At the r²SCAN0 level, Al5InGa2P2As6 in Cm (remark: doubtful: it includes the strain energy of another functional's geometry) shows an E_mix (ref. In3GaPAs3 and Al3GaPAs3, both P3m1) of 0.864 meV atom⁻¹.
At the HSE06 level, AlIn2GaPAs3 in #8 (remark: doubtful: it includes the strain energy of another functional's geometry) shows an E_mix (ref. In3GaPAs3 and Al3GaPAs3, both P3m1) of 4.101 meV atom⁻¹.